Within HSE06 ΔSCF on r2SCAN+rVV10 geometries, a Si atom (bonded to 2 F, and to O and Hf of the surface) of intact adsorbed SiF2 on hydroxylated m-HfO2(-111) with terminal and bridging OH coverages of 2.3 and 2.3 nm⁻² (coverage 0.76 per nm²) (remark: not checked against measurements) is found to have a Si 2p3/2 binding energy shift relative to Si bonded to 2 F in gas-phase SiF2 of -3.09 eV.

The etch step (*Ge)SiCl3 + HCl(g) → *GeH + SiCl4(g) (HCl breaking the last Si-Ge back bond) on Ge(111) with a single hydrogen atom chemisorbed on each first-layer germanium atom (1.25 nm² cell) was studied in transition-state theory on rev-vdW-DF2//r2SCAN+rVV10 (remark: r2SCAN+rVV10 missed its lab check on barriers), where its decadic logarithm of the barrier-crossing frequency per vacant site in s⁻¹ from the gas at 1 Torr and 25 °C equals -23.7, its decadic logarithm of the barrier-crossing frequency per vacant site in s⁻¹ from the gas at 1 Torr and 250 °C equals -12.4, its decadic logarithm of the barrier-crossing frequency per vacant site in s⁻¹ from the gas at 1 Torr and 600 °C equals -6.2, its log10 k (k in s⁻¹, reaction from the adsorbed state, 25 °C) equals -18.2 and its log10 k (k in s⁻¹, reaction from the adsorbed state, 250 °C) equals -5.9.